{"compound": "hydrogen interstitial near the interface between monoclinic HfO2(001) and amorphous SiO2", "system": "on the a-SiO2 side, 0.9 Å from interface 1, bonds: 1 O at charge +1, 1 Si at charge -1", "method": "TASK", "remark": "one site in one model; the H stays a proton, with its electrons on the stack's own atoms; the same calculation in HSE06 missed its lab check", "disproportionation energy U_eff for 2 D^q → D^(q+1) + D^(q−1), q = 0 [eV]": -3.56}